Simulation summary

Ti2InC (space group P63/mmc), neutral C interstitial, 32-atom cell | GGA-PBEsol | maximum displacement of a host atom from its unrelaxed position: 0.179 Å
Ca6AsNSb2 (space group Fm-3m) | HSE06+D3(BJ) | theoretical electronic band gap: 1.2 eV